Calculated properties

## wurtzite indium antimonide(11-20) surface in P63mc, 9.1 Å film
DFT (LDA) results
ionization energy: 4.96 eV
experiment: InSb (F-43m): ionisation energy = 4.8 eV (sum of gap and electron affinity)

## AuAgTe4 in P2/c, Mn substituting for Ag, 1 in 4
SevenNet-l3i5 (machine-learned potential) results
substitution energy: -0.09 eV

## ThCd3 in P63/mmc
DFT-PBEsol results
remark: without LO-TO splitting
highest zone-center phonon frequency: 150 cm-1

## hafnon (hafnium silicate), niobium-for-hafnium substitution (Nb_Hf), 25% Nb
DFT-PBEsol results
net spin moment of the cell: 1 μB
largest spin moment on one atom: 0.531 μB

## Sc2InN3 in Immm, carbon-for-nitrogen substitution (C_N) (site 1 of 2), 1 in 15
SevenNet-l3i5 (machine-learned potential) results
substitution energy: 2.42 eV

## SnSi5C6 in P3m1, neutral carbon vacancy (V_C) (site 3 of 6), 36-atom cell
DFT-PBE results
computed gap between filled and empty levels: 0.000 eV

## InB3N2P2 in P21/m
PET-MAD-S 1.6+D3(BJ) (machine-learned potential) results
formation energy: -0.06 eV/atom

## TiHfCN in P4mm
DFT-r2SCAN results
density of states within about 0.4 eV of the Fermi level: 0.243 states/eV per atom

## AuAgAl(11-20) surface in R3m, 5.9 Å film
r²SCAN+rVV10 results
work function: 4.36 eV

## CoWP in Pnma, (001) surface, 6.7 Å film
PET-OMat-S (machine-learned potential) results
surface energy: 2.36 J/m2

## rock-salt lanthanum monoselenide(110) surface in Fm-3m, 12.7 Å film
DFT (LDA) results
mean distance to the nearest neighbour: 2.940 Å
distance between the film's outermost nuclei: 10.69 Å
shortest distance between two atoms: 2.858 Å

## sodium tetrafluoroaurate (NaAuF4) in I4/mcm, neutral fluorine vacancy (V_F), 24-atom cell
DFT-r2SCAN results
net spin moment of the cell: 0.999 μB
largest spin moment on one atom: 0.548 μB